Calculated properties

Calculations on the recoil ejection of Al from the surface of clean Al(111) surface after addition of 29.0 H/nm² (kick along the outward normal to the Al atom, which has 6 Al-H and 1 Al-Al bonds to the surface and lies 1.93 Å below the highest atom, 0.83 nm² cell at 0 K) with r²SCAN molecular dynamics (remark: this method missed its lab check on differences between elements' cohesive energies; it passes close to another atom; from the kinematics of one elastic head-on hit from behind, so not a sputtering threshold) yield a minimum He ion energy to give the threshold recoil of 13.8 eV, a minimum Ne ion energy to give the threshold recoil of 6.36 eV, a minimum Ar ion energy to give the threshold recoil of 6.47 eV, a minimum Kr ion energy to give the threshold recoil of 8.45 eV, a minimum Xe ion energy to give the threshold recoil of 11.0 eV and a minimum electron energy to give the threshold recoil of 71.5 keV.
Calculations on the recoil ejection of Ti from the surface of initially bare TiN(100) surface with N replaced by 3 Cl (2.8 per nm²) (Ti kicked along the outward surface normal, bonded by 1 Ti-N and 4 Ti-Cl bonds, 0.48 Å beneath the topmost atom, 0.71 nm² supercell, T = 0 K) with r²SCAN molecular dynamics (remark: not checked against measurements; the free atom's calculated spin isn't the real one's; from the kinematics of one elastic head-on hit from behind, so not a sputtering threshold) yield a minimum He ion energy to give the threshold recoil of 33.4 eV, a minimum Ne ion energy to give the threshold recoil of 11.4 eV, a minimum Ar ion energy to give the threshold recoil of 9.60 eV, a minimum Kr ion energy to give the threshold recoil of 10.3 eV, a minimum Xe ion energy to give the threshold recoil of 12.2 eV and a minimum electron energy to give the threshold recoil of 177 keV.